First-principles data

[rev-vdW-DF2//r²SCAN+rVV10] bare ruthenium(0001), bis(ethylcyclopentadienyl)ruthenium adsorbed on a full inhibitor layer of trimethylamine (bound by NMe3 → C3H8N* + ½ H2; 3.2 per nm²), slab cell with a surface area of 1.57 nm² (remark: not checked against measurements): molecular adsorption energy (negative if bound) = -0.68 eV
[optB88-vdW//r²SCAN+rVV10] β-Si3N4(0001) with 6.0 OH and 6.0 NH per nm², (ethylcyclopentadienyl)(pyrrolyl)ruthenium adsorbed, 1.50 nm² cell (remark: not checked against measurements; the slab has a lower form): molecular adsorption energy (negative if bound) = -1.21 eV
[ωB97M-V//r²SCAN+rVV10] methylated amorphous SiO2 with 2.8 × 10¹⁴ Si-CH3/cm² and 1.4 × 10¹⁴ OH/cm² (SiOCH model), (tert-butyl)(dimethylamino)dimethylsilane adsorbed, slab cell with a surface area of 1.45 nm² (remark: not checked against measurements; one patch of a glass that a learned potential made; the slab may have a lower form): molecular adsorption energy (negative if bound) = -0.85 eV
[r²SCAN+rVV10] bare TiN(100), bis(cyclopentadienyl)ruthenium adsorbed on a full inhibitor layer of acetic acid (bound by AcOH → C2H3O2* + ½ H2; 5.6 per nm²), less one molecule per cell,, 1.78 nm² cell (remark: not checked against measurements): molecular adsorption energy (negative if bound) = -1.12 eV
[rev-vdW-DF2//r²SCAN+rVV10] bare molybdenum(110), Mo(CO)6 adsorbed on a full inhibitor layer of pyrrole (bound by pyrrole → C4H4N* + ½ H2; 4.6 per nm²), less one molecule per cell,, slab cell with a surface area of 1.54 nm² (remark: not checked against measurements): molecular adsorption energy (negative if bound) = -0.35 eV
[r²SCAN+rVV10] amorphous HfO2 surface bearing 6.7 OH groups per nm², (2,4-dimethylpentadienyl)(ethylcyclopentadienyl)ruthenium adsorbed, slab cell with a surface area of 1.19 nm² (remark: not checked against measurements; one patch of a glass that a learned potential made): molecular adsorption energy (negative if bound) = -1.43 eV
[HSE06-D3(BJ)//r²SCAN+rVV10] amorphous Al2O3 surface bearing 7.2 OH groups per nm², tricarbonyl(cycloheptatriene)molybdenum adsorbed on a full inhibitor layer of (dimethylamino)trimethylsilane (bound by SiMe3(NMe2) + H* → SiC3H9* + C2H7N; 2.7 per nm²), less one molecule per cell,, slab cell with a surface area of 1.11 nm² (remark: not checked against measurements; one patch of a glass that a learned potential made; the slab has a lower form): molecular adsorption energy (negative if bound) = -1.03 eV
[optB88-vdW//r²SCAN+rVV10] bare Cu(111), tricarbonyl(trimethylenemethane)ruthenium adsorbed on a full inhibitor layer of iodoethane (bound by EtI → C2H5* + I*; 2.7 per nm²), less one molecule per cell,, 1.48 nm² cell (remark: not checked against measurements): molecular adsorption energy (negative if bound) = -0.84 eV